First-principles data

Zr₆C₂O in #136 | CHGNet 0.3.0 (machine-learned potential) (remark: without LO-TO splitting) | top zone-centre optical mode 453 cm-1
antiperovskite La₃InN in #221, +3% biaxial strain in the (001) plane | r2SCAN meta-GGA (remark: without LO-TO splitting) | top zone-centre optical mode 316 cm-1
CuInSb in #107 | GGA-PBEsol (remark: without LO-TO splitting) | top zone-centre optical mode 123 cm-1
La₃Ru₂Ge₃ in #12 | PET-OMat-S (machine-learned potential) (remark: without LO-TO splitting) | top zone-centre optical mode 285 cm-1
Hf₃VFe₄ in #123 | r2SCAN meta-GGA (remark: doubtful; without LO-TO splitting) | top zone-centre optical mode 266 cm-1
K₂CP₂ in #12 | MACE-MPA-0 (machine-learned potential) (remark: without LO-TO splitting) | top zone-centre optical mode 1119 cm-1
MoAu₈ in #139 | SevenNet-0 (machine-learned potential) (remark: without LO-TO splitting) | top zone-centre optical mode 116 cm-1
neptunium in #129, +3% biaxial strain in the (001) plane, other dimensions held | CHGNet 0.3.0 (machine-learned potential) (remark: doubtful: it relaxed to a cell whose proportions differ from the given one's by over 8%; without LO-TO splitting) | top zone-centre optical mode 123 cm-1